Calculated properties

Ca₆Mg₂N in Fm-3m, #225, neutral N vacancy defect, 36-atom simulation cell / r2SCAN / average outward relaxation of the first-neighbor shell around the defect 0.209 Å / maximum change in position of a host atom 0.209 Å
GaAl₅N₄P₂ in P3m1, #156, neutral Al-on-P antisite defect (next to 4 Al), 36-atom simulation cell / r2SCAN / average outward relaxation of the first-neighbor shell around the defect 0.157 Å / maximum change in position of a host atom 0.689 Å
MoCo₄Pt in F-43m, #216, neutral Pt vacancy defect, 24-atom simulation cell / r2SCAN (remark: doubtful) / average outward relaxation of the first-neighbor shell around the defect 0.003 Å / maximum change in position of a host atom 0.046 Å
Al₃N₂P in Cm, #8, neutral Al vacancy defect (site 2 of 6), 36-atom simulation cell / r2SCAN / average outward relaxation of the first-neighbor shell around the defect 0.183 Å / maximum change in position of a host atom 0.380 Å
CaCu₂P₂ in I4/mmm, #139, neutral Ca vacancy defect, 25-atom simulation cell / r2SCAN / average outward relaxation of the first-neighbor shell around the defect -0.030 Å / maximum change in position of a host atom 0.064 Å
ZrCuSiP in P4/nmm, #129, neutral P-on-Si antisite defect, 32-atom simulation cell / r2SCAN / average outward relaxation of the first-neighbor shell around the defect -0.002 Å / maximum change in position of a host atom 0.031 Å
Mg₂BiO₄ in I4₁/amd, #141, neutral Bi-on-Mg antisite defect, 28-atom simulation cell / r2SCAN / average outward relaxation of the first-neighbor shell around the defect -0.009 Å / maximum change in position of a host atom 0.103 Å
cadmium diarsenide (CdAs₂) in Pna2₁, #33, neutral Cd vacancy defect, 24-atom simulation cell / r2SCAN / average outward relaxation of the first-neighbor shell around the defect -0.193 Å / maximum change in position of a host atom 0.277 Å
CuGaSi₂O₆ in R3, #146, neutral O vacancy defect (next to 1 Ga and 2 Si), 40-atom simulation cell / r2SCAN / average outward relaxation of the first-neighbor shell around the defect -0.075 Å / maximum change in position of a host atom 1.120 Å
Ba3Ti4O9 in R-3m, neutral Ba vacancy (9-fold site), 32-atom cell / r2SCAN / average outward relaxation of the first-neighbor shell around the defect 0.008 Å / maximum change in position of a host atom 0.347 Å
Zr₂Ti₃NbN₆ in Pmm2, #25, neutral Ti vacancy defect (site 1 of 3), 48-atom simulation cell / r2SCAN / average outward relaxation of the first-neighbor shell around the defect 0.127 Å / maximum change in position of a host atom 0.138 Å
LaPt₄Ge₁₂ in Im-3, #204, neutral Ge-on-Pt antisite defect, 34-atom simulation cell / r2SCAN / average outward relaxation of the first-neighbor shell around the defect 0.119 Å / maximum change in position of a host atom 0.123 Å
PbBiO₂F in P2₁/m, #11, neutral O vacancy defect (next to 1 Bi and 3 Pb), 30-atom simulation cell / r2SCAN / average outward relaxation of the first-neighbor shell around the defect -0.055 Å / maximum change in position of a host atom 0.309 Å
Ba₃RuCu₂O₉ in P-3m1, #164, neutral Cu vacancy defect, 30-atom simulation cell / r2SCAN (remark: doubtful) / average outward relaxation of the first-neighbor shell around the defect 0.172 Å / maximum change in position of a host atom 0.218 Å
CaMgSc4O8 in R3m, neutral O vacancy (next to 1 Ca, 1 Mg and 2 Sc), 28-atom cell / r2SCAN / average outward relaxation of the first-neighbor shell around the defect 0.018 Å / maximum change in position of a host atom 0.062 Å
GaAl₆As₆Sb in R3m, #160, neutral Sb-on-As antisite defect (site 1 of 6), 42-atom simulation cell / r2SCAN / average outward relaxation of the first-neighbor shell around the defect 0.135 Å / maximum change in position of a host atom 0.141 Å
HfZrSe3Te in C2/m, neutral Se vacancy (next to 2 Hf and 1 Zr), 36-atom cell / r2SCAN+D3(BJ) / average outward relaxation of the first-neighbor shell around the defect 0.394 Å / maximum change in position of a host atom 0.403 Å
BaSr₂ZnF₈ in P2/m, #10, neutral Sr vacancy defect, 36-atom simulation cell / r2SCAN / average outward relaxation of the first-neighbor shell around the defect 0.266 Å / maximum change in position of a host atom 0.501 Å
CuIn2Sn2 in C2/c, neutral Cu vacancy, 30-atom cell / PBEsol / average outward relaxation of the first-neighbor shell around the defect -0.075 Å / maximum change in position of a host atom 0.129 Å
MgCd₂ZnSe₄ in P-42m, #111, neutral Mg vacancy defect, 32-atom simulation cell / r2SCAN / average outward relaxation of the first-neighbor shell around the defect -0.132 Å / maximum change in position of a host atom 0.152 Å
YbMgSn in P31m, #157, neutral Yb vacancy defect, 27-atom simulation cell / r2SCAN / average outward relaxation of the first-neighbor shell around the defect -0.029 Å / maximum change in position of a host atom 0.208 Å
Mg₆CdZnO₈ in C2/m, #12, neutral O vacancy defect (site 2 of 4), 32-atom simulation cell / HSE06 / average outward relaxation of the first-neighbor shell around the defect -0.025 Å / maximum change in position of a host atom 0.614 Å
MgSc2Pd3 in P4/mmm, neutral Pd vacancy (next to 4 Mg, 6 Pd and 4 Sc), 24-atom cell / r2SCAN / average outward relaxation of the first-neighbor shell around the defect -0.005 Å / maximum change in position of a host atom 0.099 Å
InGa₆P₇ in R3, #146, neutral P vacancy defect (site 3 of 3), 28-atom simulation cell / r2SCAN / average outward relaxation of the first-neighbor shell around the defect -0.212 Å / maximum change in position of a host atom 0.753 Å
Au₅AgGa in P4/mmm, #123, neutral Ga-on-Ag antisite defect, 28-atom simulation cell / r2SCAN / average outward relaxation of the first-neighbor shell around the defect -0.019 Å / maximum change in position of a host atom 0.024 Å
Pd₅Sn in R32, #155, neutral Sn-on-Pd antisite defect (next to 10 Pd and 2 Sn), 24-atom simulation cell / r2SCAN / average outward relaxation of the first-neighbor shell around the defect 0.015 Å / maximum change in position of a host atom 0.207 Å
Ru₃Ir₂Cu₂Al₃ in P-1, #2, neutral Ru vacancy defect (8-fold site), 30-atom simulation cell / r2SCAN / average outward relaxation of the first-neighbor shell around the defect -0.112 Å / maximum change in position of a host atom 0.172 Å
CeCoSi in P4/nmm, #129, neutral Co-on-Si antisite defect, 24-atom simulation cell / PBEsol / average outward relaxation of the first-neighbor shell around the defect -0.036 Å / maximum change in position of a host atom 0.135 Å
TiCo₈ in I4/mmm, #139, neutral Co vacancy defect (next to 11 Co and 1 Ti), 27-atom simulation cell / r2SCAN (remark: doubtful) / average outward relaxation of the first-neighbor shell around the defect -0.027 Å / maximum change in position of a host atom 0.207 Å
Ti₅Ru₆Al in Immm, #71, neutral Ru vacancy defect (next to 1 Al and 7 Ti), 24-atom simulation cell / r2SCAN / average outward relaxation of the first-neighbor shell around the defect -0.049 Å / maximum change in position of a host atom 0.059 Å
WRhCo2 in Amm2, neutral W-on-Rh antisite, 32-atom cell / PBEsol / average outward relaxation of the first-neighbor shell around the defect 0.012 Å / maximum change in position of a host atom 0.029 Å
LaCu₄Al₈ in Immm, #71, neutral La-on-Al antisite defect (site 2 of 4), 26-atom simulation cell / r2SCAN / average outward relaxation of the first-neighbor shell around the defect 0.106 Å / maximum change in position of a host atom 0.208 Å